(11-20)-oriented rhombohedral Sr2PtAl surface (R3m, No. 160), 8.7 Å thick layer | optB88-vdW (remark: doubtful: it includes the strain energy of another functional's geometry) | specific surface energy: 0.68 J/m2
(11-20)-oriented rhombohedral SrNiCu2 surface (R3m, No. 160), 10.3 Å thick layer | PET-OMat-S (machine-learned potential) | specific surface energy: 1.04 J/m2
Ti4C2GeSn (P-6m2), (11-20) surface, 6.2 Å film | DFT-PBEsol | specific surface energy: 2.46 J/m2
(110)-oriented tetragonal Sc5Ru4In surface (P4/mmm, No. 123), 4.5 Å thick layer | DFT-PBEsol | specific surface energy: 1.77 J/m2
Sc5GeS5 (C2/m), (010) surface, 7.8 Å film | DFT (LDA) (remark: doubtful: it includes the strain energy of another functional's geometry) | specific surface energy: 0.81 J/m2
(001)-oriented tetragonal Fe3Pt2 surface (I4/mmm, No. 139), 9.2 Å thick layer | TM (remark: doubtful: it includes the strain energy of another functional's geometry) | specific surface energy: 3.00 J/m2
(110)-oriented L21 MgNi2Sb surface, 8.6 Å thick layer | hybrid DFT (HSE06) (remark: doubtful: it includes the strain energy of another functional's geometry) | specific surface energy: 0.91 J/m2
(010)-oriented monoclinic ScBiS2 surface (C2/c, No. 15), 9.1 Å thick layer | DFT (r2SCAN) | specific surface energy: 0.66 J/m2
Na3LaCl6 (R-3), (11-20) surface, 3.5 Å film | PBEsol+D3(BJ) (remark: doubtful: it includes the strain energy of another functional's geometry) | specific surface energy: 0.35 J/m2
Mg3YSc3 (P63/m), (0001) surface, 10.5 Å film | hybrid DFT (HSE06) (remark: doubtful: it includes the strain energy of another functional's geometry) | specific surface energy: 1.06 J/m2
Ga3Al2P5 (C2), (100) surface, 4.3 Å film | DFT-PBEsol | specific surface energy: 1.44 J/m2
Mg3MnO4 (I4/mmm), (100) surface, 10.6 Å film | DFT-PBEsol (remark: not the ground state) | specific surface energy: 0.87 J/m2
(100)-oriented orthorhombic W5Ag3 surface (Immm, No. 71), 5.0 Å thick layer | rev-vdW-DF2 (remark: doubtful: it includes the strain energy of another functional's geometry) | specific surface energy: 2.48 J/m2
(110)-oriented tetragonal NiCu3 surface (P4/mmm, No. 123), 3.5 Å thick layer | hybrid DFT (HSE06) (remark: doubtful: it includes the strain energy of another functional's geometry) | specific surface energy: 1.26 J/m2
(010)-oriented monoclinic Bi3TeSe3 surface (P21/m, No. 11), 10.1 Å thick layer | hybrid DFT (HSE06) (remark: doubtful: it includes the strain energy of another functional's geometry) | specific surface energy: 0.17 J/m2
(100)-oriented tetragonal AuSn5P4 surface (I4/mmm, No. 139), 7.8 Å thick layer | SG4 (remark: doubtful: it includes the strain energy of another functional's geometry) | specific surface energy: 0.64 J/m2
(001)-oriented tetragonal NbNi2 surface (I4/mmm, No. 139), 11.7 Å thick layer | r2SCAN+rVV10 (remark: doubtful: it includes the strain energy of another functional's geometry) | specific surface energy: 2.88 J/m2
hexagonal HfSi2 (hafnium disilicide) (P6222, No. 180), (0001)-oriented surface, 11.3 Å thick layer | MS-B86bl (remark: doubtful: it includes the strain energy of another functional's geometry) | specific surface energy: 1.83 J/m2
Pt3AgCu8 (C2/m), (001) surface, 6.4 Å film | vdW-DF2 (remark: doubtful: it includes the strain energy of another functional's geometry) | specific surface energy: 0.91 J/m2
SrTlO2Br (P21/m), (010) surface, 6.5 Å film | hybrid DFT (HSE06) | specific surface energy: 0.36 J/m2
(11-20)-oriented trigonal CsCaSbCl6 surface (P312, No. 149), 10.5 Å thick layer | MACE-MPA-0 (machine-learned potential) | specific surface energy: 0.16 J/m2
(0001)-oriented hexagonal NiSn3 surface (P63/m, No. 176), 4.0 Å thick layer | TM (remark: doubtful: it includes the strain energy of another functional's geometry) | specific surface energy: 0.85 J/m2
(100)-oriented tetragonal LaAg2Sn2 surface (I4/mmm, No. 139), 9.0 Å thick layer | r2SCAN+SOC | specific surface energy: 1.07 J/m2
(110)-oriented B2 cesium hydride surface, 13.1 Å thick layer | DFT (LDA) (remark: doubtful: it includes the strain energy of another functional's geometry) | specific surface energy: 0.25 J/m2
(100)-oriented monoclinic FePt2Ni6 surface (C2/m, No. 12), 7.7 Å thick layer | hybrid DFT (HSE06) (remark: doubtful: it includes the strain energy of another functional's geometry) | specific surface energy: 1.79 J/m2
(110)-oriented cubic TiCoNiZn surface (F-43m, No. 216), 4.1 Å thick layer | DFT-PBEsol | specific surface energy: 2.06 J/m2
(101)-oriented tetragonal ZrCr2Al4 surface (I4/mmm, No. 139), 11.8 Å thick layer | DFT (LDA) (remark: doubtful: it includes the strain energy of another functional's geometry) | specific surface energy: 1.86 J/m2
(100)-oriented tetragonal In2GeSTe2 surface (I4mm, No. 107), 8.4 Å thick layer | DFT-PBEsol | specific surface energy: 0.23 J/m2
BaCaTe4 (P4/nbm), (100) surface, 10.3 Å film | DFT-PBEsol | specific surface energy: 0.45 J/m2
(10-11)-oriented hexagonal BaGa3 surface (P63/mmc, No. 194), 7.3 Å thick layer | r2SCAN+D3(BJ) (remark: doubtful: it includes the strain energy of another functional's geometry) | specific surface energy: 0.70 J/m2
MgZn3O4 (P21/m), (010) surface, 4.5 Å film | MACE-MPA-0+D3(BJ) (machine-learned potential) | specific surface energy: 2.09 J/m2
(11-20)-oriented trigonal Al4PAsSb2 surface (P3m1, No. 156), 10.3 Å thick layer | optB88-vdW (remark: doubtful: it includes the strain energy of another functional's geometry) | specific surface energy: 0.61 J/m2